bare tetragonal SrTiO3(001), TiO2-ended, ordered monolayer of the carboxylic acid C5H10O2 (R-COOH → RCOO* + H*, R = butyl, H* on a surface anion), 3.3 molecules per nm², 1 per cell by optB88-vdW on rev-vdW-DF2 geometries (remark: this kind of calculation missed its lab check; such changes were mostly too negative) → change in work function on coating (the step in the vacuum level, with no band bending) -0.78 eV
Na on W's site in amorphous Ru46W28N26, mean over sites by DFT (r2SCAN) (remark: a learned potential made the glass) → Bader charge of Na 0.79 e, Bader volume of Na 6.7 Å³, magnetic moment of Na 0 μB, distance from Na to its nearest atom 2.16 Å
wurtzite GaN [P63mc], F on N's site next to Mn on Ga's site, charge +1, spin 5/2, about Cs symmetry, nucleus: Ga with 4 N at 1.90 to 1.97 Å, 3.2 Å from the atom with the most spin, mean of 2 alike by hybrid DFT (HSE06) (remark: the isotropic part lacks core polarization) → isotropic ⁶⁹Ga hyperfine coupling a 10.9 MHz, axial ⁶⁹Ga hyperfine coupling b (A∥ = a + 2b) 0.73 MHz
4H-SiC [P63mc], interstitial N atom, N↑ − N↓ equivalent to 1 μB at q = 0 and 0 μB at q = -1, higher-lying local minimum at q = 0 by hybrid DFT (HSE06) (remark: the carrier moves to other atoms on the way, and a lower barrier may exist; the carrier changes its orbital on the way; such barriers missed their lab check, and real ones can be far lower) → classical capture barrier from the configuration-coordinate curves (hole capture at charge -1) 0.60 eV, Marcus capture barrier (hole capture at charge -1) 0.06 eV
Zr(NMe2)4 adsorbed on Si(111), with one CH3 on each top Si atom, molecularly adsorbed at 0.87 per nm² by r2SCAN+rVV10 → deformation energy of the surface 0.01 eV, deformation energy of the adsorbate 0.14 eV, interaction energy of the deformed adsorbate and surface -0.71 eV, nonlocal dispersion term of the adsorption energy -0.54 eV
FeSi-type RuSi, interstitial Pt atom by DD-RSH-CAM → distance from the Pt atom to its nearest neighbour, Si (charge +1) 2.17 Å, distance from the Pt atom to its nearest neighbour, Si (charge 0) 2.17 Å, distance from the Pt atom to its nearest neighbour, Si (charge -1) 2.17 Å, distance from the Pt atom to its nearest neighbour, Si (charge -2) 2.17 Å
polar orthorhombic HfO2 [Pca21], pair made of Ti at the Hf position and a missing O atom, charge +1, spin 1/2, on the O site with 4 Hf at a mean 2.18 Å, about C1 symmetry, nucleus: O with 2 Hf at 2.05 to 2.09 Å and 1 Ti at 2.14 Å, 2.14 Å from the atom with the most spin by PBEsol on HSE06 geometries (remark: the electron may be partly the host's own) → isotropic ¹⁷O hyperfine coupling a 0.41 MHz, axial ¹⁷O hyperfine coupling b (A∥ = a + 2b) -2.90 MHz, quadrupole coupling eQVzz/h of ¹⁷O 2.32 MHz, net spin on the atom (in its Voronoi cell) 0.033 electrons
zinc blende GaAs [F-43m], pair made of N at the As position and Sn at the Ga position, charge 0, spin 1/2, about C3v symmetry, nucleus: Sn with 1 N at 2.37 Å and 3 As at 2.67 to 2.68 Å, part of the defect, 2.37 Å from the atom with the most spin by DD-PBE0 on HSE06 geometries (remark: a mean over unlike nuclei or directions) → net spin on the atom (in its Voronoi cell) 0.179 electrons
aqueous [Ce(C4H5O6)(H2O)6]³⁺, dodecahedral, singlet, ligand bound by 1 alcohol O and 1 carboxyl O, protonated at alcohol O and carboxyl O ×2; ligand, in any protonation state: L-tartrate by ωB97M-V/SMD//B3LYP-D4 with no outer waters → HOMO energy -10.792 eV, LUMO energy (may be a diffuse state) -2.541 eV, continuum solvation energy -1732.4 kJ/mol, dipole moment (about the center of mass) 15.24 D
baddeleyite (ZrO2), pair made of Sr at the Zr position and Ta at the Zr position, charge -1, atom: O with 1 Ta at 1.95 Å, 1 Zr at 2.00 Å and 1 Sr at 2.29 Å, 2.0 Å from the defect by r2SCAN ΔSCF (remark: such values missed their lab check) → core-level O 1s binding-energy shift (relative to the same site in the perfect crystal) -0.17 eV, core-level O 1s binding-energy shift (relative to the mean over O's sites in the perfect crystal) -0.39 eV, initial-state part of the O 1s shift (relative to the same site in the perfect crystal) -0.22 eV, final-state (screening) part of the O 1s shift (relative to the same site in the perfect crystal) 0.05 eV
Sc:Hf0.75Zr0.25O2 in the antipolar Pbca phase, 6.25 cation% Sc, with compensating V_O on 1.56% of O sites, fully relaxed, single Hf23Zr7Sc2O63 SQS by r2SCAN+rVV10 (remark: not checked against measurements) → calculated band gap (counting any defect levels) 4.01 eV
α-cristobalite SiO2(101) slab with 4.9 single Si–OH groups per square nanometer of surface, reaction Ta-O-H* + AlMe3 → Ta-O-AlMe2* + CH4 (next cycle's ligand exchange; following O-H* + TaCl5 → O-TaCl4* + HCl and then O-TaCl4* + H2O → O-TaCl3(OH)* + HCl and then O-TaCl3(OH)* + H2O → O-TaCl2(OH)2* + HCl and then O-TaCl2(OH)2* + H2O → O-TaCl(OH)3* + HCl and then O-TaCl(OH)3* + H2O → O-Ta(OH)4* + HCl; the grafted Ta is bonded to one O and one OH of the surface), A_cell = 1.63 nm² by RPBE//r2SCAN+rVV10 (remark: r2SCAN+rVV10 missed its lab check on barriers) → activation barrier (from the adsorbed state) 0.70 eV, transition-state energy (relative to the separated reactants) 0.21 eV, reverse barrier (from the adsorbed products) 1.87 eV
polar Pca2₁ ZrO2 containing In on 6.25% of cation sites together with compensating O-site vacancies on 1.56% of O sites, (111)-oriented film at 0% epitaxial strain, biaxial, one Zr30In2O63 special quasirandom structure, uniform switching through the t-phase by DFT (r2SCAN) (remark: not checked against measurements) → switching barrier 29.8 meV per formula unit, energy of the reversed state relative to the start, with the dopants left in place 0.8 meV per formula unit, spontaneous polarization (half the charge switched along c) 47.7 μC/cm²
monolayer In2Se3 with the α-In2Se3-type structure, at +1% biaxial strain, in a form with sixfold metals and the middle anion off-centre, on the polar form's lattice by DFT (LDA) (remark: not checked against measurements) → energy relative to the polar form 7.87 meV per 5-atom cell
RuTi [Pm-3m], Au migration by the vacancy mechanism, on Ru's site, paired with a vacancy of Ru by DFT (r2SCAN) → Bader charge of Au (at the transition state) -1.63 e, magnetic moment of Au (at the transition state) 0 μB, relaxation volume (at the transition state) 5.5 Å³, shortest Au-Ti distance (at the transition state) 2.69 Å, shortest Au-Ru distance (at the transition state) 3.02 Å
polar orthorhombic (Pca21) HfO2 with Y on 12.5% of the cation sites and compensating vacancies on 3.12% of the O sites, (111) film at 0% biaxial strain, one quasi-random Hf28Y4O62 cell, uniform polarization reversal with oxygen crossing the cation planes, through Pbcm by r2SCAN+rVV10 → volume per cation site (at the transition state) 33.46 Å³, calculated band gap (at the transition state) 3.89 eV
SiH3CH3 adsorbed on Si-terminated CoSi2(111) precovered with 5.4 CH3 per nm², 1.12 nm² cell by rev-vdW-DF2 (remark: the surface itself rearranges) → net Bader charge on the adsorbate -0.02 e, work function change on adsorption -0.05 eV, highest harmonic wavenumber of the adsorbate 3023 cm-1
clean TiO2 anatase (101), ordered monolayer of the thiol C7H8S (R-SH → RS* + H*, R = benzyl, H* on a surface anion), 2-molecule cell, 5.17 molecules/nm² by BEEF-vdW on rev-vdW-DF2 geometries (remark: not checked against measurements; protons moved, so the layer isn't quite the equation's product) → reaction energy per molecule (from the uncoated surface and the gas, negative if favourable) -0.37 eV
gaseous SnH3(NMe2), name: (dimethylamido)trihydridotin by G0W0@ωB97X-D3(BJ)//ωB97X-D3(BJ) (remark: not checked against measurements) → binding energy of occupied level 2 (counted from the highest, with levels of like energy grouped) 11.4 eV, binding energy of occupied level 3 (counted from the highest, with levels of like energy grouped) 11.9 eV, binding energy of occupied level 4 (counted from the highest, with levels of like energy grouped) 11.9 eV, binding energy of occupied level 5 (counted from the highest, with levels of like energy grouped) 13.0 eV, binding energy of occupied level 6 (counted from the highest, with levels of like energy grouped) 13.8 eV, binding energy of occupied level 7 (counted from the highest, with levels of like energy grouped) 15.1 eV
(0001)-oriented LaF3 surface, ligand transfer F* + Al(C2H5)3 → C2H5* + AlF(C2H5)2, which hands C2H5 to a top La atom (originally bonded to 9 F), 1.33 nm² slab cell by r2SCAN+rVV10 → Bader charge of the reacting La atom at the transition state 2.30 e, Bader charge of the reacting F atom at the transition state -0.89 e, Bader charge of the reacting Al atom at the transition state 2.43 e, Bader charge of the reacting C atom at the transition state -0.49 e
monoclinic (P21/c) HfO2 with La on 3.12% of the cation sites and H on 1.56% of the anion sites, stress-free, one quasi-random Hf31LaO63H cell by DFT (r2SCAN) → mean static permittivity (at fixed strain) 18.0, lowest principal static permittivity (at fixed strain) 14.9, middle principal static permittivity (at fixed strain) 18.8, highest principal static permittivity (at fixed strain) 20.3
a-In-Ga-O (cation ratio In:Ga = 3:1), O atom (bonded to 3 In and 1 Ga; 3.78 Å from the defect) at an O vacancy (charge 0; the missing O was bonded to 3 In and 1 Ga; nearest metals In at 1.8 Å, In at 2.0 Å, Ga at 2.1 Å, In at 2.7 Å and Ga at 3.7 Å) by LAK on r2SCAN geometries (remark: such values missed their lab check; a learned potential made the glass; it may ionize in a larger cell) → quadrupole coupling C_Q of ¹⁷O 1.83 MHz
the aqueous cleavage of the V-O bond of VO(OH)2-OVO(OH)2 (a cluster model of V2O5) by HF, 3 further explicit waters, etchant at 1 mol/L, a path on which the metal first binds the new group by PBE0-D3(BJ)/SMD//B3LYP-D4 (remark: this method missed its lab check; includes the metal's uptake of water; the metal may hold too few waters; forms with a further bridge, which can be much lower, were left out) → Gibbs energy of the product complex relative to the separated reactants (25 °C) 48.8 kJ/mol
reconstructed clean β-Si3N4(0001) surface after adsorption of 9.3 H/nm², reaction 1/2 H2(g) → H(surface), 1.50 nm² slab cell by r2SCAN+rVV10 (remark: not checked against measurements; a rebuilt layer, which a real surface needn't reach; its edge-sharing tetrahedra may be unusually reactive) → mean reaction energy (from zero up to this coverage) -1.29 eV, mean reaction energy (from 5.3 per nm² up to this coverage) -1.25 eV